Simulation summary

Cu2GeTe2Se (space group Cmc21) / r2SCAN meta-GGA / bulk modulus 58 GPa
copper mercury aluminum sulfide (CuHg2AlS4) (space group I-42m) / r2SCAN+rVV10 / bulk modulus 74 GPa
cobalt titanium selenide (CoTi2Se4) (space group C2/m) / r2SCAN meta-GGA / bulk modulus 71 GPa
BaPb6Sn2 intermetallic (space group P4/mmm) / r2SCAN meta-GGA / bulk modulus 40 GPa
potassium barium silver telluride (KBaAg2Te4) (space group I4mm) / r2SCAN+rVV10 / bulk modulus 33 GPa
Mn6Si2B (space group P-62m) / r2SCAN meta-GGA / bulk modulus 133 GPa
Zr2Ge (space group P-62m) / r2SCAN meta-GGA / bulk modulus 127 GPa
Cs2Ag3In intermetallic (space group Pmma) / r2SCAN meta-GGA / bulk modulus 24 GPa
Mg6Ge2Si (space group Immm) / r2SCAN meta-GGA / bulk modulus 57 GPa
titanium gallium carbide (Ti5Ga2C3) (space group R-3m) / r2SCAN meta-GGA / bulk modulus 163 GPa
Th5SbTe4 (space group P4/mmm) / r2SCAN+rVV10 / bulk modulus 90 GPa
silver bismuth telluride (AgBiTe2) (space group R-3m) / r2SCAN+rVV10 / bulk modulus 56 GPa
Au3Hg7 intermetallic (space group Im-3m) / r2SCAN meta-GGA / bulk modulus 57 GPa
Al2MoO6 (space group P42/mnm) / r2SCAN meta-GGA / bulk modulus 234 GPa
SrZnPF (space group P4/nmm) / r2SCAN meta-GGA / bulk modulus 66 GPa
terbium magnesium germanide (Tb2MgGe2) (space group P4/mbm) / r2SCAN meta-GGA / bulk modulus 79 GPa
magnesium vanadium nitride (Mg2VN3) (space group Cmc21) / r2SCAN meta-GGA / bulk modulus 136 GPa
MgAl2Si2O8 (space group P-1) / r2SCAN+rVV10 / bulk modulus 107 GPa
Na2Pd2Sb (space group C2/c) / r2SCAN meta-GGA / bulk modulus 42 GPa
yttrium rhodium gallium germanide (YRhGa3Ge) (space group I4mm) / r2SCAN meta-GGA / bulk modulus 96 GPa
ordered ScSe0.25S0.75 (space group Cmmm) / r2SCAN meta-GGA / bulk modulus 100 GPa
scandium zirconium nitride (Sc2ZrN3) (space group P-3m1) / r2SCAN meta-GGA / bulk modulus 228 GPa
Ba2IrZn (space group R3m) / r2SCAN+rVV10 / bulk modulus 22 GPa
copper nickel oxide (Cu2NiO2) (space group C2/c) / r2SCAN meta-GGA / bulk modulus 83 GPa
titanium tantalum carbide (Ti7TaC8) (space group Fm-3m) / r2SCAN meta-GGA / bulk modulus 274 GPa
thallium yttrium telluride (TlY5Te4) (space group I4/m) / r2SCAN meta-GGA / bulk modulus 61 GPa
Ag2CuFeO4 (space group P2/m) / r2SCAN+U / bulk modulus 149 GPa
lanthanum platinum oxide (La2PtO4) (space group Cmce) / r2SCAN meta-GGA / bulk modulus 142 GPa
Sb4O5Cl2 (space group P21/c) / r2SCAN+rVV10 / bulk modulus 38 GPa
gallium selenide (Ga3Se) (space group R-3m) / r2SCAN+rVV10 / bulk modulus 59 GPa
lithium cadmium tin telluride (Li2CdSnTe4) (space group I-4) / r2SCAN meta-GGA / bulk modulus 25 GPa
CuMg2InSe4 (space group Cm) / r2SCAN meta-GGA / bulk modulus 53 GPa